Computed values

1. the aqueous cleavage of the Si-N bond of SiF3-NHSiH3 (a cluster model of silicon nitride) by H3PO4, 4 further explicit waters, etchant at 1 mol/L, associative path: LC-ωPBE-D3(BJ)/SMD//B3LYP-D4 (remark: this method missed its lab check) Gibbs energy of the fourth intermediate relative to the separated reactants (adduct, 25 °C) -37.0 kJ/mol, Gibbs energy of the fifth transition state relative to the separated reactants (Si-N breaks, 25 °C) 3.8 kJ/mol, Gibbs energy of the product complex relative to the separated reactants (25 °C) -47.8 kJ/mol
2. initially bare TiN(100), with N replaced by O at 2.8 per nm², recoil ejection of Ti from the surface, one trajectory following a 8.224 eV push of Ti directly away from the surface along its normal, 3 Ti-N and 2 Ti-O bonds holding it, 0.22 Å beneath the uppermost atom, 0.71 nm² cell at 0 K: r²SCAN molecular dynamics force pulling the Ti back (at 108.16 fs) 0.41 eV/Å, force pulling the Ti back (at 136.23 fs) 0.30 eV/Å, force pulling the Ti back (at 167.1 fs) 0.07 eV/Å
3. a-In-Zn-O (cation ratio In:Zn = 1:3), Zn atom (bonded to 4 O; 2.77 Å from the defect) at interstitial H (charge +1; as a hydroxyl; nearest metals Zn at 2.3 Å, Zn at 2.5 Å, Zn at 2.5 Å, Zn at 2.5 Å and In at 2.6 Å): LAK on r²SCAN geometries (remark: such values missed their lab check; a learned potential made the glass) quadrupole coupling C_Q of ⁶⁷Zn 5.2 MHz
4. wz-Al0.75Sc0.25N containing compensating V_cation (2.08% of cation sites) and V_N (2.08% of N sites), stress-free, single Al35Sc12N47 special quasirandom structure, collective polarization reversal through the hexagonal-BN-like intermediate: PBEsol spontaneous polarization (half the charge switched along c) 101.9 μC/cm²
5. a free-standing (100) film of 6 cation layers cut from polar orthorhombic (Pca21) HfO2, polar axis c, 1×2 cell, bare, doped with 2 Sc for Hf and 1 O vacancy per 51 Å² cell, dopants in the outermost cation layer: one-shot HSE06 on r²SCAN+rVV10 orbitals and geometries (remark: not checked against measurements; the k-mesh can miss a band edge) ionisation energy (face near the dopants) 8.02 eV, ionisation energy (far face) 8.44 eV, electron affinity (face near the dopants) 2.60 eV, electron affinity (far face) 3.03 eV, computed band gap (counting any surface states) 5.42 eV
6. gas-phase dissociation CoCp(CO)(CNMe) → CoCp(CNMe) + CO, CNMe: methyl isocyanide: ωB97M-V//ωB97X-D3(BJ) (remark: not checked against measurements) bond dissociation energy at 0 K 1.05 eV
7. reaction cyclo[C(CH2CH3)CH2CH2CHCH]* → EtCpH* + H* on Al-terminated Ni2Al3(10-11), EtCpH: 1-ethylcyclopentadiene: rev-vdW-DF2 (remark: this method missed its lab check) activation barrier from the adsorbed reactant 1.10 eV
8. α-aluminium oxide in R-3c, Mg at the Al position next to N at the O position, charge +1, spin 1/2, about C1 symmetry, nucleus: O with 4 Al at 1.84 to 2.01 Å, 2.59 Å from the atom with the most spin: DD-PBE0 on HSE06 geometries isotropic ¹⁷O hyperfine coupling a -12.2 MHz, axial ¹⁷O hyperfine coupling b (A∥ = a + 2b) -6.40 MHz, quadrupole coupling eQVzz/h of ¹⁷O 2.31 MHz, net spin on the atom (in its Voronoi cell) 0.034 electrons
9. reaction Mo(PhEt)2(g) + 8 HCOOH(g) → Mo(s) + PhEt(g) + 16 CO(g) + 13 H2(g), PhEt: ethylbenzene: RPBE//rev-vdW-DF2 (remark: this method missed its lab check, putting depositions too far uphill) electronic reaction energy 16.09 eV, reaction free energy with each gas at 1 bar (200 °C) -1.47 eV, reaction free energy with each gas at 1 bar (300 °C) -4.42 eV, reaction free energy with each gas at 1 bar (400 °C) -7.38 eV
10. H-terminated 4H-SiC(11-20), reaction SiH4(g) + H* → SiH3* + H2(g) (exchange with a surface group; the molecule's Si atom gives one of its own H atoms to the leaving group, and takes the surface's) at a surface Si atom, A_cell = 1.07 nm²: r²SCAN+rVV10 (remark: the saddle covers only part of the step) zero-point correction to the activation barrier (from the adsorbed state) -0.12 eV, zero-point correction to the transition-state energy (relative to the separated reactants) -0.09 eV
11. reaction HfHCp(NH)* → HfH(NH)* + (Cp)* on Hf/N-terminated HfN(100): r²SCAN+rVV10//rev-vdW-DF2 (remark: the same calculation in rev-vdW-DF2 missed its lab check; the saddle has no imaginary mode on a rigid slab; a much lower path may exist; DFT didn't follow the whole path) activation barrier from the adsorbed reactant 1.64 eV
12. amorphous InGaZnO_x (In/Ga/Zn molar ratio 10/1/1), In atom (bonded to 4 O; to 5 O without the defect; 2.49 Å from the defect) at an O vacancy holding one H (charge +1; as H on metal; the missing O was bonded to 3 In and 1 Ga; nearest metals Ga at 1.8 Å, In at 2.2 Å, In at 2.5 Å, In at 2.8 Å and In at 3.6 Å): HSE06 on r²SCAN geometries (remark: such values missed their lab check, which had only other elements; a learned potential made the glass; the structure isn't a minimum in HSE06) quadrupole coupling C_Q of ¹¹⁵In 258 MHz
13. β-Si3N4(0001) with 6.0 NH2 and 6.0 NH per nm², reaction N-H* + Ta(OEt)5 → N-Ta(OEt)4* + EtOH (first ligand exchange), 1.50 nm² cell: r²SCAN+rVV10 (remark: not checked against measurements) adsorption energy before reaction (negative if bound) -1.46 eV, reaction energy (from the separated reactants to the separated products) -0.19 eV, reaction energy (from the separated reactants to the adsorbed products, before desorption) -0.78 eV, desorption energy of the gaseous product 0.59 eV
14. vanadium disilicide in P6222, P diffusing interstitially, phosphorus substitutes for and ejects a lattice silicon atom during migration, along [001], where diffusion is fastest, exposed to PH3 and H2 at 1 bar each, hypothetical dilute solid solution with no compound formed: r²SCAN+rVV10 + harmonic transition-state theory on rescaled r²SCAN geometries and vibrations (remark: not checked against measurements; one saddle of the network is mostly a move of host atoms, with an assumed prefactor; a lower path may have been missed) log10 of the permeability in atoms/(m s) (100 °C) -48.6, log10 of the permeability in atoms/(m s) (400 °C) -16.7, log10 of the permeability in atoms/(m s) (800 °C) -1.8
15. pristine Pd(111), ordered monolayer of the thiol C10H5F17S (R-SH → RS* + ½ H2, R = 1H,1H,2H,2H-perfluorodecyl), 1-molecule cell, 2.54 molecules/nm²: rev-vdW-DF2 (remark: this kind of calculation missed its lab check; r2SCAN+rVV10's magnetism here may be an artefact; such changes were mostly too negative) change in work function on coating -0.31 eV
16. amorphous InGaZnO_x (In/Ga/Zn molar ratio 3/1/2), O atom (bonded to 2 In and 1 Ga; to 3 In and 1 Ga without the defect; 2.49 Å from the defect) at an O vacancy with one H 2.8 Å away (charge -1; as H on metal; the missing O was bonded to 1 In, 1 Ga and 2 Zn; the metals nearest to the vacant site are Ga at 1.5 Å, In at 1.8 Å, Zn at 2.7 Å, Zn at 2.9 Å and Zn at 3.0 Å): r²SCAN (remark: such values missed their lab check; a learned potential made the glass; it may ionize in a larger cell; metals trap two of the electrons, and in HSE06 such forms are almost never as stable as charge +1) quadrupole coupling C_Q of ¹⁷O -3.24 MHz, field-gradient asymmetry η 0.58